{"formula": "amorphous InZnO_x (In/Zn = 5/1)", "case": "In atom (bonded to 6 O at 2.03 to 2.33 Å), undefected host, quenched structure no. 7", "xc": "HSE06 on r2SCAN geometries", "remark": "such values missed their lab check, which had only other elements; a learned potential made the glass; the sign means little, as η is near 1", "¹¹⁵In quadrupolar coupling constant C_Q [MHz]": 233}
{"formula": "amorphous In-Ga-Zn oxide (In:Ga:Zn = 3:1:1)", "case": "In atom (bonded to 6 O; 2.81 Å from the defect) at interstitial H (charge -1; as a hydroxyl; nearest metals Ga at 2.4 Å, Zn at 2.5 Å, In at 2.6 Å, In at 2.8 Å and In at 2.9 Å)", "xc": "HSE06 on r2SCAN geometries", "remark": "such values missed their lab check, which had only other elements; a learned potential made the glass; it may ionize in a larger cell; metals trap two of the electrons, and in HSE06 such forms are almost never as stable as charge +1; includes a lasting rearrangement of the glass", "¹¹⁵In quadrupolar coupling constant C_Q [MHz]": -222}
{"formula": "a-InGaZnO (In:Ga:Zn = 1:4:1)", "case": "In atom (with a share of the trapped electrons; neighbours O at 2.22, 2.31, 2.32 and 2.45 Å; nearest metal In at 2.84 Å; 3.53 Å from the defect) at interstitial H (charge -1; as a hydroxyl; nearest metals Zn at 2.7 Å, In at 2.7 Å, In at 3.1 Å, Zn at 3.2 Å and Ga at 3.3 Å)", "xc": "HSE06 on r2SCAN geometries", "remark": "such values missed their lab check, which had only other elements; a learned potential made the glass; metals trap two of the electrons, and in HSE06 such forms are almost never as stable as charge +1", "¹¹⁵In quadrupolar coupling constant C_Q [MHz]": -346, "quadrupolar asymmetry parameter ηQ": 0.53}
{"formula": "amorphous In-Ga-Zn oxide (In:Ga:Zn = 4:1:1)", "case": "In atom (bonded to 6 O at 2.14 to 2.48 Å), defect-free, quenched sample 7", "xc": "HSE06 on r2SCAN geometries", "remark": "such values missed their lab check, which had only other elements; a learned potential made the glass", "¹¹⁵In quadrupolar coupling constant C_Q [MHz]": 191}
{"formula": "amorphous In-Ga-Zn oxide (In:Ga:Zn = 5:1:3)", "case": "In atom (neighbours O at 2.07, 2.07, 2.10 and 2.15 Å; H at 1.81 Å; nearest metal Zn at 3.22 Å; 1.81 Å from the defect) at interstitial H (charge -1; as H on metal; nearest metals In at 1.8 Å, In at 1.9 Å, Zn at 2.7 Å, Zn at 3.4 Å and In at 3.4 Å)", "xc": "HSE06 on r2SCAN geometries", "remark": "such values missed their lab check, which had only other elements; a learned potential made the glass; usually not the lowest form at this charge; includes a lasting rearrangement of the glass", "¹¹⁵In quadrupolar coupling constant C_Q [MHz]": 156, "quadrupolar asymmetry parameter ηQ": 0.83}
{"formula": "a-InGaZnO (In:Ga:Zn = 2:1:3)", "case": "In atom (bonded to 5 O and 1 H; to 5 O without the defect; 1.93 Å from the defect) at interstitial H (charge -1; as H on metal; nearest metals Ga at 1.6 Å, In at 1.9 Å, Zn at 2.7 Å, Zn at 3.0 Å and Ga at 3.2 Å)", "xc": "DFT-r2SCAN", "remark": "such values missed their lab check, which had only other elements; a learned potential made the glass; usually not the lowest form at this charge", "¹¹⁵In quadrupolar coupling constant C_Q [MHz]": 262, "quadrupolar asymmetry parameter ηQ": 0.79}
{"formula": "amorphous In-Ga-Zn oxide (In:Ga:Zn = 1:2:1)", "case": "In atom (bonded to 5 O; 3.55 Å from the defect) at an O vacancy with one H 3.9 Å away (charge -1; as H on metal; the missing O was bonded to 1 In, 2 Ga and 1 Zn; the metals nearest to the vacant site are Ga at 1.8 Å, In at 2.0 Å, In at 2.2 Å, Zn at 2.5 Å and In at 3.2 Å)", "xc": "DFT-r2SCAN", "remark": "such values missed their lab check, which had only other elements; a learned potential made the glass; the structure isn't a minimum in HSE06; metals trap two of the electrons, and in HSE06 such forms are almost never as stable as charge +1", "¹¹⁵In quadrupolar coupling constant C_Q [MHz]": 314, "quadrupolar asymmetry parameter ηQ": 0.43}
{"formula": "a-InGaZnO (In:Ga:Zn = 2:3:1)", "case": "In atom (bonded to 6 O at 2.12 to 2.31 Å), undefected host, quenched structure no. 4", "xc": "HSE06 on r2SCAN geometries", "remark": "such values missed their lab check, which had only other elements; a learned potential made the glass; the sign means little, as η is near 1", "¹¹⁵In quadrupolar coupling constant C_Q [MHz]": -140}
{"formula": "amorphous In-Zn oxide (In:Zn = 2:1)", "case": "In atom (bonded to 6 O at 2.16 to 2.23 Å), defect-free, quenched sample 5", "xc": "DFT-r2SCAN", "remark": "such values missed their lab check, which had only other elements; a learned potential made the glass", "¹¹⁵In quadrupolar coupling constant C_Q [MHz]": -130, "quadrupolar asymmetry parameter ηQ": 0.32}
{"formula": "amorphous In-Ga oxide (In:Ga = 1:2)", "case": "In atom (bonded to 6 O; 3.97 Å from the defect) at an O vacancy holding two H (charge +2; as one H on metal and a hydroxyl; the missing O was bonded to 3 Ga; nearest metals Ga at 1.8 Å, Ga at 2.3 Å, Ga at 2.7 Å, Ga at 3.0 Å and Ga at 3.0 Å)", "xc": "LAK on r2SCAN geometries", "remark": "such values missed their lab check, which had only other elements; a learned potential made the glass", "¹¹⁵In quadrupolar coupling constant C_Q [MHz]": 151}
{"formula": "amorphous InGaO_x (In/Ga = 1/1)", "case": "In atom (bonded to 6 O; 3.57 Å from the defect) at an O vacancy (charge 0; the missing O was bonded to 3 In and 1 Ga; nearest metals Ga at 1.5 Å, In at 2.0 Å, In at 2.4 Å, In at 2.5 Å and Ga at 3.5 Å)", "xc": "HSE06 on r2SCAN geometries", "remark": "such values missed their lab check, which had only other elements; a learned potential made the glass", "¹¹⁵In quadrupolar coupling constant C_Q [MHz]": 196}
{"formula": "amorphous InZnO_x (In/Zn = 1/2)", "case": "In atom (bonded to 5 O; 3.41 Å from the defect) at interstitial H (charge -1; as H on metal; nearest metals Zn at 1.6 Å, In at 1.8 Å, Zn at 2.3 Å, Zn at 3.3 Å and In at 3.4 Å)", "xc": "DFT-r2SCAN", "remark": "such values missed their lab check, which had only other elements; a learned potential made the glass; usually not the lowest form at this charge; the sign means little, as η is near 1", "¹¹⁵In quadrupolar coupling constant C_Q [MHz]": -222, "quadrupolar asymmetry parameter ηQ": 0.92}
{"formula": "amorphous In-Ga oxide (In:Ga = 2:1)", "case": "In atom (bonded to 5 O at 2.06 to 2.17 Å), defect-free, quenched sample 6", "xc": "HSE06 on r2SCAN geometries", "remark": "such values missed their lab check, which had only other elements; a learned potential made the glass", "¹¹⁵In quadrupolar coupling constant C_Q [MHz]": -282}
{"formula": "amorphous In-Ga-Zn oxide (In:Ga:Zn = 1:1:2)", "case": "In atom (bonded to 6 O; 3.97 Å from the defect) at interstitial H (charge -1; as H on metal; nearest metals Zn at 1.7 Å, Zn at 1.8 Å, Zn at 2.8 Å, Zn at 3.0 Å and In at 3.0 Å)", "xc": "LAK on r2SCAN geometries", "remark": "such values missed their lab check, which had only other elements; a learned potential made the glass; usually not the lowest form at this charge", "¹¹⁵In quadrupolar coupling constant C_Q [MHz]": 248}
{"formula": "amorphous In-Ga oxide (In:Ga = 3:1)", "case": "In atom (bonded to 5 O; 3.86 Å from the defect) at an O vacancy (charge 0; the missing O was bonded to 2 In and 2 Ga; nearest metals Ga at 1.5 Å, Ga at 1.7 Å, In at 2.5 Å, In at 2.7 Å and In at 3.6 Å)", "xc": "DFT-r2SCAN", "remark": "such values missed their lab check, which had only other elements; a learned potential made the glass", "¹¹⁵In quadrupolar coupling constant C_Q [MHz]": 234, "quadrupolar asymmetry parameter ηQ": 0.51}
{"formula": "a-In₂O₃", "case": "In atom (bonded to 5 O; to 6 O without the defect; 2.12 Å from the defect) at an O vacancy (charge 0; the missing O was bonded to 4 In; nearest metals In at 2.0 Å, In at 2.1 Å, In at 2.3 Å, In at 2.8 Å and In at 3.4 Å)", "xc": "LAK on r2SCAN geometries", "remark": "such values missed their lab check, which had only other elements; a learned potential made the glass; the structure isn't a minimum in HSE06; it may ionize in a larger cell", "¹¹⁵In quadrupolar coupling constant C_Q [MHz]": -98}
{"formula": "a-InGaZnO (In:Ga:Zn = 2:1:1)", "case": "In atom (bonded to 6 O; 3.07 Å from the defect) at interstitial H (charge -1; as H on metal; nearest metals Ga at 1.6 Å, In at 2.6 Å, Ga at 2.7 Å, Zn at 2.7 Å and Ga at 2.8 Å)", "xc": "DFT-r2SCAN", "remark": "such values missed their lab check, which had only other elements; a learned potential made the glass; usually not the lowest form at this charge", "¹¹⁵In quadrupolar coupling constant C_Q [MHz]": 96, "quadrupolar asymmetry parameter ηQ": 0.86}
{"formula": "a-InGaZnO (In:Ga:Zn = 3:1:2)", "case": "In atom (bonded to 5 O; to 6 O without the defect; 2.59 Å from the defect) at an O vacancy (charge +2; the missing O was bonded to 2 In, 1 Ga and 1 Zn; nearest metals In at 1.9 Å, Ga at 2.0 Å, In at 2.6 Å, In at 2.9 Å and Zn at 3.2 Å)", "xc": "DFT-r2SCAN", "remark": "such values missed their lab check, which had only other elements; a learned potential made the glass; includes a lasting rearrangement of the glass", "¹¹⁵In quadrupolar coupling constant C_Q [MHz]": -270, "quadrupolar asymmetry parameter ηQ": 0.28}
{"formula": "amorphous InGaO_x (In/Ga = 1/5)", "case": "In atom (bonded to 6 O; 2.56 Å from the defect) at interstitial H (charge +1; as a hydroxyl; nearest metals Ga at 2.2 Å, Ga at 2.5 Å, In at 2.6 Å, Ga at 2.8 Å and Ga at 3.0 Å)", "xc": "DFT-r2SCAN", "remark": "such values missed their lab check, which had only other elements; a learned potential made the glass", "¹¹⁵In quadrupolar coupling constant C_Q [MHz]": 67, "quadrupolar asymmetry parameter ηQ": 0.68}
{"formula": "amorphous In-Ga-Zn oxide (In:Ga:Zn = 3:2:1)", "case": "In atom (with a share of the trapped electrons; neighbours O at 2.20, 2.26, 2.28 and 2.36 Å; nearest metal In at 2.95 Å; 1.86 Å from the defect) at an O vacancy holding one H (charge -1; as H on metal; the missing O was bonded to 1 In, 1 Ga and 1 Zn; nearest metals In at 1.9 Å, Ga at 2.0 Å, Zn at 2.4 Å, In at 2.5 Å and Ga at 3.0 Å)", "xc": "LAK on r2SCAN geometries", "remark": "such values missed their lab check, which had only other elements; a learned potential made the glass; it may ionize in a larger cell; metals trap two of the electrons, and in HSE06 such forms are almost never as stable as charge +1; includes a lasting rearrangement of the glass; the sign means little, as η is near 1", "¹¹⁵In quadrupolar coupling constant C_Q [MHz]": -238, "quadrupolar asymmetry parameter ηQ": 0.91}
{"formula": "amorphous In-Ga-Zn oxide (In:Ga:Zn = 10:1:1)", "case": "In atom (bonded to 6 O at 2.08 to 2.46 Å), defect-free, quenched sample 7", "xc": "DFT-r2SCAN", "remark": "such values missed their lab check, which had only other elements; a learned potential made the glass", "¹¹⁵In quadrupolar coupling constant C_Q [MHz]": -234, "quadrupolar asymmetry parameter ηQ": 0.49}
{"formula": "a-InGaZnO (In:Ga:Zn = 5:1:6)", "case": "In atom (bonded to 5 O; 2.70 Å from the defect) at interstitial H (charge -1; as a hydroxyl; nearest metals Zn at 2.4 Å, Zn at 2.4 Å, In at 2.6 Å, In at 2.7 Å and Ga at 3.1 Å)", "xc": "LAK on r2SCAN geometries", "remark": "such values missed their lab check, which had only other elements; a learned potential made the glass; it may ionize in a larger cell; metals trap two of the electrons, and in HSE06 such forms are almost never as stable as charge +1; the sign means little, as η is near 1", "¹¹⁵In quadrupolar coupling constant C_Q [MHz]": -252}
{"formula": "amorphous InGaZnO4 (cooled at 3 K/ps)", "case": "In atom (bonded to 6 O; 3.19 Å from the defect) at an O vacancy with one H 2.4 Å away (charge -1; as H on metal; the missing O was bonded to 2 Ga and 1 Zn; the metals nearest to the vacant site are Zn at 1.4 Å, Ga at 1.4 Å, Ga at 2.0 Å, Zn at 3.4 Å and Zn at 3.7 Å)", "xc": "HSE06 on r2SCAN geometries", "remark": "such values missed their lab check, which had only other elements; a learned potential made the glass; it may ionize in a larger cell; metals trap two of the electrons, and in HSE06 such forms are almost never as stable as charge +1", "¹¹⁵In quadrupolar coupling constant C_Q [MHz]": -134}